Task: estimate the DFT (r2SCAN) result for V6CrAl in Pm-3.
Answer: unscreened Drude plasma energy 2.71 eV, lowest plasmon frequency 20.24 eV, localized surface plasmon resonance quality factor −ε1/ε2 at 633 nm 0.22, fraction of incident sunlight absorbed by an opaque specimen 35 %, luminous transmittance of a 10 nm thick film 16 % and mean imaginary dielectric constant ε₂ due to interband transitions at wavelengths of 800 to 2500 nm 65

Q: What does DFT (r2SCAN) give for Ni2Ru2Rh7 in P-1?
A: The Ni 3d partial density of states at the Fermi level per eV per Ni atom is 1.15, the Ru 4d partial density of states at the Fermi level per eV per Ru atom is 1.14 and the Rh 4d partial density of states at the Fermi level per eV per Rh atom is 1.05.

Task: estimate the r²SCAN+rVV10 result for Ba4As2ICl in P2/m.
Answer: distance between the nearest barium and arsenic atoms 3.21 Å, distance between the nearest barium and chlorine atoms 3.52 Å and distance between the nearest barium and iodine atoms 3.57 Å

Task: estimate the DFT (r2SCAN) result for ZnCu6Mn in C2/m.
Answer: elastic constant C44 95.8 GPa, elastic constant C55 51.3 GPa, elastic constant C66 87.7 GPa, elastic constant C15 -28.5 GPa, elastic constant C25 -2.9 GPa and elastic constant C35 32.5 GPa

Task: estimate the r²SCAN+rVV10 result for Au3K2RbAs2 in R-3m.
Answer: electron density-of-states effective mass 0.29 m_0, 300 K effective density of conduction-band states NC 4e+18 cm^-3, splitting between the lowest and second-lowest conduction bands 0.73 eV, effective mass of holes 0.55 m_0, density of states effective mass of holes 1.1 m_0 and valence-band effective DOS at 300 K 3.1e+19 cm^-3

Q: What does r²SCAN+U give for AgCrP2O8 in P-1?
A: The fractional change in magnetic moment per fractional change in volume is 0.07 and the incompressibility K is 56.3 GPa.

Task: estimate the r²SCAN+rVV10 result for IrMn2S6 in P-1.
Answer: asymptotic Curie temperature -132 K

Q: What does hybrid DFT (HSE06) give for Ba2YCu5S6 in C2/m?
A: The calculated smallest valence-to-conduction band separation at the same k-point is 2.07 eV and the bandgap calculated with spin–orbit coupling (SOC) is 1.82 eV.